First-principles data

[r²SCAN] AgTi₂S₄ [Fd3̄m, cubic]: ΔE_f = -1.26 eV atom⁻¹
[r²SCAN] Ca₄Y₂Mg₃Al₉ [R3̄m, rhombohedral]: ΔE_f = -0.33 eV atom⁻¹
[r²SCAN+rVV10] Ac₂S₃ [Pnma, orthorhombic]: ΔE_f = -2.55 eV atom⁻¹
[PBE] Ni2Ir2Be3B [Cmmm]: ΔE_f = -0.45 eV atom⁻¹
[HSEsol] BaCd₂Sb₂ [P3̄m1, trigonal]: ΔE_f = -0.67 eV atom⁻¹
[r²SCANh] CsAuCd [Imm2]: ΔE_f = -0.15 eV atom⁻¹
[vdW-DF-cx] Li₂BaSnS₄ [I4̄2m, tetragonal]: ΔE_f = -1.32 eV atom⁻¹
[r²SCAN+rVV10] CsPaS₃ [P6₃/mmc, hexagonal]: ΔE_f = -1.82 eV atom⁻¹
[optB86b-vdW] SrIBr [Pnma, orthorhombic]: ΔE_f = -2.01 eV atom⁻¹
[PBE] K4As2O7 [Cm]: ΔE_f = -1.62 eV atom⁻¹
[r²SCAN] Gd₂PdN₂ [I4/mmm, tetragonal]: ΔE_f = -1.45 eV atom⁻¹
[r²SCAN+U] double perovskite Ca₂FeWO₆ [P2₁/c, monoclinic]: ΔE_f = -2.61 eV atom⁻¹
[r²SCAN+U] Fe₂GeO₅ [P1, triclinic]: ΔE_f = -1.75 eV atom⁻¹
[r²SCAN+rVV10] GePN3 [Cc]: ΔE_f = -0.33 eV atom⁻¹
[r²SCAN+U] CuCoO(AsO₄) [C2/c, monoclinic]: ΔE_f = -1.16 eV atom⁻¹
[r²SCAN] Zr₂Nb₃Re [R3̄m, rhombohedral]: ΔE_f = -0.16 eV atom⁻¹
[r²SCAN] WReB₄ [Pmm2, orthorhombic]: ΔE_f = -0.37 eV atom⁻¹
[r²SCAN+U] Li₅Fe₃O₈ [F222, orthorhombic]: ΔE_f = -1.86 eV atom⁻¹
[r²SCAN] NaBC2O6 [C2]: ΔE_f = -1.82 eV atom⁻¹
[r²SCAN+rVV10] Ca₂CrReO₆ [R3̄, rhombohedral]: ΔE_f = -2.64 eV atom⁻¹
[r²SCAN+rVV10] RbKPb₂S₃ [Cc, monoclinic]: ΔE_f = -0.96 eV atom⁻¹
[r²SCAN+rVV10] FeGa₂Se₄ [P4̄2m, tetragonal]: ΔE_f = -0.60 eV atom⁻¹
[r²SCAN+rVV10] KAlTe₂ [I4/mcm, tetragonal]: ΔE_f = -0.95 eV atom⁻¹
[r²SCAN+U] Ca₄Mn₃O₇ [R3̄m, rhombohedral]: ΔE_f = -2.70 eV atom⁻¹